First-principles data

PBEsol on HSE06 geometries run on tetragonal strontium titanate in I4/mcm, #140, technetium replacing titanium (Tc_Ti), charge 0, spin 3/2, about C1 symmetry, nucleus: Ti with 6 O at 1.88 to 2.05 Å, 3.9 Å from the atom with the most spin, mean of 3 alike (remark: not checked against measurements; some of the distortion may be the host's own) finished: nuclear quadrupole coupling constant CQ of ⁴⁷Ti = 3.11 MHz
DD-PBE0 on HSE06 geometries run on monoclinic zirconia in P2₁/c, #14, calcium-titanium pair (Ca_Zr–Ti_Zr), charge -1, spin 1/2, about C1 symmetry, nucleus: Ti with 6 O at 1.84 to 2.15 Å, part of the defect, 2.83 Å from the atom with the most spin (remark: not checked against measurements; this charge is never the stable one) finished: nuclear quadrupole coupling constant CQ of ⁴⁷Ti = -18.2 MHz
r2SCAN on HSE06 geometries run on anatase TiO2 in I41/amd, Y on Ti's site, charge 0, spin 1/2, about C2v symmetry, nucleus: Ti with 6 O at 1.82 to 2.14 Å, 2.14 Å from the atom with the most spin, mean of 2 alike (remark: a lower, rearranged state exists) finished: nuclear quadrupole coupling constant CQ of ⁴⁷Ti = 29.7 MHz, local spin population from Voronoi analysis = -0.021 electrons
DD-PBE0 on HSE06 geometries run on HfO2 in Pca21, Ti on Hf's site next to interstitial H, charge -3, spin 1, about C1 symmetry, nucleus: Ti with 7 O at 2.18 to 2.41 Å, part of the defect and with the most spin (remark: not checked against measurements; the electron may be partly the host's own; the sign means little, as η is near 1) finished: nuclear quadrupole coupling constant CQ of ⁴⁷Ti = -26.1 MHz